DFT-HSE06 gives the complex formed by a N-on-C substitution and a P-on-C substitution in 4H-SiC (most stable geometry for each charge state) (remark: not checked against measurements) a hydrostatic strain-induced shift in formation energy for charge state q = 0 at ΔV/V = -1.5% of 231 meV, a hydrostatic strain-induced shift in formation energy for charge state q = 0 at ΔV/V = +1.5% of -227 meV, a change in defect formation energy at -2% biaxial strain in the (001) plane for charge state 0 of 570 meV, a change in defect formation energy at +2% biaxial strain in the (001) plane for charge state 0 of -728 meV, an E_form(ε = -1%) − E_form(ε = 0), uniaxial σ ∥ [100], q = 0, lowest-energy orientation of 85 meV and an E_form(ε = +1%) − E_form(ε = 0), uniaxial σ ∥ [100], q = 0, lowest-energy orientation of -147 meV.